dimer-reconstructed Si0.5Ge0.5(100) bearing OH on Si and H on Ge in all dimers, in an alternating left-right pattern along the row, C atom (in C5H13AlO; bonded to H, O and 2 C) of reacted AlMe2(OiPr) (turned into C5H14AlO2 (with OH from the slab, on Si)), coverage 0.82 per nm²
functional: r²SCAN ΔSCF on r²SCAN+rVV10 geometries
remark: not checked against measurements; one random arrangement of the alloy; other products may be lower
initial-state part of the C 1s shift (relative to C bonded to H, O and 2 C in gaseous AlMe2(OiPr)): 0.82 eV

SiO2 on the polar faces of 4H-SiC, C atom (bonded to 3 Si at 1.77 to 1.78 Å; 2.1 Å from the defect's centre; 5.7 Å into the 4H-SiC from the interface at the C face (000-1) of 4H-SiC) (the lower in binding energy of 2 such) at a Si vacancy (charge -3; spin moment 1 μB; 6.4 Å into the 4H-SiC from the interface at the C face (000-1) of 4H-SiC) in a stack
functional: PBEsol ΔSCF on HSE06 geometries
remark: atoms' shifts narrowly missed their lab check; one small model of the interface
initial-state part of the C 1s shift (relative to the mean line inside the 4H-SiC without the defect): -2.46 eV
final-state (screening) part of the C 1s shift (relative to the mean line inside the 4H-SiC without the defect): -0.40 eV